{"formula": "Al₂AsSb", "sg": "R3m", "case": "-0.75% biaxial strain parallel to (0001)", "xc": "PBE+D3", "remark": "without LO-TO splitting", "ω_max(Γ) [cm⁻¹]": 359}
{"formula": "CuFe7C2", "sg": "P4/mmm", "case": "-1% biaxial strain in the (001) plane", "xc": "PET-OMat-S (machine-learned potential)", "volume [Å³/atom]": 10.6}
{"formula": "LaYGeI2", "case": "sheet", "xc": "DFT-r2SCAN", "calculated band gap E_g [eV]": 0.59}
{"formula": "Al7N2P3As2", "sg": "Cm", "xc": "GFN1-xTB (tight binding)", "shear modulus (VRH average) [GPa]": 33.62, "modulus of elasticity (Hill average) [GPa]": 86.96}
{"formula": "antiperovskite InSc₃N", "case": "-3% biaxial strain parallel to (001)", "xc": "DFT-PBE", "density of states within about 0.2 eV of the Fermi energy [states/eV per atom]": 0.448, "E(ε) − E(0) [meV per atom]": 26.21, "mean biaxial stress (tension positive) [GPa]": -8.384}
{"formula": "PbGe3Se4", "sg": "Pm", "case": "+1.5% biaxial strain in the (001) plane", "xc": "B3LYP", "calculated E_g^dir [eV]": 1.976}
{"formula": "Ge₃SiO₈", "sg": "P2/m", "case": "uniaxial strain ε = +1.6% along [001]", "xc": "rigid-ion Morse (force field)", "E(ε) − E(0) [meV per atom]": 2.523, "tension-positive uniaxial stress [GPa]": 5.491}
{"formula": "InTiF4", "sg": "P-43m", "xc": "LAK", "ΔH_f [eV atom⁻¹]": -2.87}